{"compound": "Fe6Co4NiPd", "space_group": "C2/m", "method": "PBEsol", "average bond length from Ni to its 14 closest atoms [angstrom]": 2.625, "average bond length from Pd to its 14 closest atoms [angstrom]": 2.644}